G0W0@ωB97X-D3(BJ)//ωB97X-D3(BJ) gives gaseous GeCl3(NHtBu) (name: (tert-butylamino)trichlorogermane) (remark: not checked against measurements) a binding energy of occupied level 16 counted down from the HOMO, degenerate levels counted once of 22.8 eV, a binding energy of occupied level 17 counted down from the HOMO, degenerate levels counted once of 24.7 eV, a binding energy of occupied level 18 counted down from the HOMO, degenerate levels counted once of 25.0 eV, a binding energy of occupied level 19 counted down from the HOMO, degenerate levels counted once of 26.1 eV and a binding energy of occupied level 20 counted down from the HOMO, degenerate levels counted once of 28.1 eV.